Computed values

Crystal  Symmetry  Case  Theory  Result
Ta$_3$Ni$_4$Sn$_4$  I-42m  (101) surface plane  RPBE  chlorine adsorption energy calculated with the RPBE functional -1.95 eV; RPBE-calculated adsorption energy E$_{ads}$ for OH -1.46 eV; RPBE-calculated ΔE$_{ads}$(Cl) − ΔE$_{ads}$(OH) -0.49 eV
TaNi6Sn  P4/mmm  (112) surface  RPBE  chlorine adsorption energy calculated with the RPBE functional -1.44 eV; RPBE-calculated adsorption energy E$_{ads}$ for OH -0.98 eV; RPBE-calculated ΔE$_{ads}$(Cl) − ΔE$_{ads}$(OH) -0.46 eV
UAl$_2$Si$_2$  Cmmm  (010) surface plane  RPBE  chlorine adsorption energy calculated with the RPBE functional -1.05 eV; RPBE-calculated adsorption energy E$_{ads}$ for OH -0.84 eV